First-principles data

| Crystal | Symmetry | System | Functional | Result |
|---|---|---|---|---|
| As2 Ga1 Rh3 | #62 | - | r²SCAN+rVV10 | K0 181 GPa |
| A15 V3Pt | Pm-3n | - | r²SCAN | crystallographic density Dx 10.48 g/cm^3; E_compound − E_competing phases -22 meV/atom; cohesive energy of the solid 5.42 eV/atom; density of states at the Fermi level 1.03 per eV per atom |
| Ac1 Bi1 O2 Te1 | #63 | (010) facet | r²SCAN+rVV10 | E_surf 0.77 J/m^2 |
| ordered Na3OI0.5Br0.5 | #225 | - | the study of doping limits (r²SCAN+rVV10, against HSE06's band edges) | VBM-referenced Fermi energy at the hole-doping limit 0.48 eV; n-type Fermi-level pinning position below the conduction band edge -0.53 eV |
| Cu2 Ge1 Te4 Tl1 | #121 | - | r²SCAN+rVV10 | atomic volume 29.7 Å³/atom |
| Lu1 O2 Sc1 | #166 | compare: mixture | GGA-PBEsol | V0 (PBEsol) 15.58 Å³/atom; energy of formation ΔEf (GGA-PBEsol) -2.963 eV/atom |
| Mg5 Pd6 Si1 | #65 | (132) facet | r²SCAN | workfunction 4.22 eV |
| B1 Co1 Mo1 | #62 | - | r²SCAN+rVV10 | rigidity modulus 199 GPa; Young modulus 499 GPa |